{"formula": "amorphous indium gallium zinc oxide with an atomic ratio of In:Ga:Zn = 10:1:1", "case": "17 O atoms (those within 4 Å of the defect) at an O vacancy holding one H (charge -1; as H on metal; the missing O was bonded to 4 In; nearest metals In at 1.7 Å, In at 1.9 Å, In at 2.6 Å, In at 2.6 Å and In at 4.0 Å)", "xc": "r2SCAN meta-GGA", "remark": "not checked against measurements; a learned potential made the glass; it may ionize in a larger cell; metals trap two of the electrons, and in HSE06 such forms are almost never as stable as charge +1; without the cell's charged background, about 0.2 eV higher per unit of positive charge", "initial-state contribution to the mean oxygen 1s binding-energy shift from the same atoms in the absence of the defect [eV]": -0.13}
{"formula": "cleavage of chlorine from surface-bound NiCl2, with NiCl and Cl both staying adsorbed, on NiAl(100) terminated by aluminum", "xc": "harmonic transition-state theory on RPBE//rev-vdW-DF2", "remark": "it probably has a faster way to split", "200 °C forward rate constant, log10(k/s⁻¹)": 11.1, "300 °C forward rate constant, log10(k/s⁻¹)": 11.3, "400 °C forward rate constant, log10(k/s⁻¹)": 11.5, "log10 of the reverse reaction rate per site in s⁻¹ at unit coverages and 300 °C": 9.4, "log10 of the reaction probability per gas-surface collision at 300 °C": 0.0}
{"formula": "GaN", "case": "Mn-vacancy pair (MnGa–VN), charge +1, spin 2, about Cs symmetry, nucleus: Ga with 4 N at 1.94 to 1.98 Å, 3.25 Å from the atom with the most spin", "xc": "r²SCAN on HSE06 geometries", "remark": "the isotropic part lacks core polarization; in a test radical the isotropic part was over 25% off the all-electron value", "gallium-69 contact hyperfine constant [MHz]": 23.1, "dipolar hyperfine coupling T(⁶⁹Ga) (A∥ = A_iso + 2T) [MHz]": 1.01}
{"formula": "hydroxylated (-111) surface of monoclinic HfO2 with 2.3 terminal and 2.3 bridging OH groups per nm²", "case": "O atom (in C4H13N2OZr; bonded to H and Zr) of the adsorbed product of the step O-Zr(NMe2)3* + H2O → O-Zr(NMe2)2(OH)* + HNMe2 (earlier: Zr(NMe2)4 binds at O-H and loses NMe2 as HNMe2), at a coverage of 0.76/nm²", "xc": "PBEsol ΔSCF on r²SCAN+rVV10 geometries", "remark": "not checked against measurements; the product may have lower forms", "shift in O 1s core ionisation energy relative to oxygen attached to 2 H in H2O gas [eV]": -3.24}